DFT results

HSE06 hybrid DFT gives gamma-copper(I) bromide [F-43m] (at 0.5 gigapascals) a calculated minimum vertical band gap of 2.139 eV. In experiments on CuBr (F-43m) at ambient pressure, the band gap is 2.94 eV (298 K). PBEsol+U gives orthorhombic silver chromite [Cmcm] a net spin moment of 0.00 μB per atom. GGA-PBEsol predicts that GaAsSSe3 [P1] (remark: doubtful) has a static ε_r of 17.8. r2SCAN meta-GGA predicts that cubic CuMoFr2I6 [Fm-3m] (remark: not the ground state) has a lowest zone-center optical phonon frequency (negative if imaginary) of -35.80 cm-1.